Calculations on the reaction 3 Mo(CO)6(g) + 2 SiHCl3(g) → Mo3Si(s) + SiCl4(g) + 18 CO(g) + 2 HCl(g) with r²SCAN+rVV10//rev-vdW-DF2 (remark: this method missed its lab check, putting depositions too far uphill) yield a reaction energy (electronic) of 15.98 eV, a Δ_rG at 200 °C, p_i = 1 bar for every gas of 4.19 eV, a Δ_rG at 300 °C, p_i = 1 bar for every gas of 1.95 eV and a Δ_rG at 400 °C, p_i = 1 bar for every gas of -0.26 eV.

With optB88-vdW//rev-vdW-DF2, we obtain for the reaction TaI5(g) + 13/4 SiH4(g) → TaSi2(s) + 5/4 SiI4(g) + 13/2 H2(g) (remark: this method missed its lab check, putting depositions too far uphill) a reaction energy (electronic) of -1.10 eV, a Δ_rG at 200 °C, p_i = 1 bar for every gas of -2.94 eV, a Δ_rG at 300 °C, p_i = 1 bar for every gas of -3.28 eV and a Δ_rG at 400 °C, p_i = 1 bar for every gas of -3.63 eV.